Computed values

When tetragonal InN$_4$PZn$_2$ [I$\bar{4}$, no. 82] (same cell size and shape as Zn$_2$GaPN$_4$) is calculated with DFT-PBEsol, the theoretical band gap is 1.87 eV.
When orthorhombic GaInSb$_2$ [Pmm2, no. 25] is calculated with DFT-PBEsol (remark: doubtful), the average electron speed at the Fermi level is 10.08 10⁵ m/s.
We ran DFT-r2SCAN on trigonal Ge$_5$O$_3$Zr [P31m, no. 157] (remark: without LO-TO splitting) and found that its highest Γ-point phonon frequency is 528 cm^-1.
When rhombohedral AsGaInP [R3m, no. 160] (-4.5% biaxial strain in (0001), no Poisson relaxation) is calculated with DFT-PBEsol, the strain energy per atom is 54.03 meV atom⁻¹ and the average in-plane stress (tensile positive) is -8.840 GPa.